Calculated properties

Within r²SCAN, monoclinic ordered Ba0.25Sr0.75Ir (Pm) is found to have an avg. distance from Ba to its 13 NNs of 3.635 Å and an avg. distance from Sr to its 13 NNs of 3.604 Å.